{"formula": "Si2CGe", "sg": "P3m1", "case": "Ga substituting for Si (next to 1 Ge and 3 Si), 25% Ga", "xc": "GGA-PBE", "remark": "doubtful", "mean dopant-site bond length (CN = 4) [Å]": 2.404, "change in average atomic volume [%]": -0.015}
{"formula": "Pt2NCl", "sg": "No. 115", "case": "Te incorporated on the Cl sublattice (TeCl), on 1 of 8 sublattice sites", "xc": "GGA-PBEsol", "remark": "doubtful", "mean dopant-site bond length (CN = 4) [Å]": 2.528}
{"formula": "BeBr2", "sg": "Ibam", "case": "B substituting for Be, 10% B", "xc": "PBE+D3(BJ)", "remark": "doubtful: the cells may differ in a second way, such as a distortion that only some of them made, so their differences needn't come from the stated change", "mean dopant-site bond length (CN = 4) [Å]": 2.227}
{"formula": "Al4AsN3", "sg": "No. 215", "case": "Si incorporated on the N sublattice (SiN), on 1 of 12 sublattice sites", "xc": "GGA-PBE", "mean dopant-site bond length (CN = 4) [Å]": 2.533, "change in average atomic volume [%]": 1.509}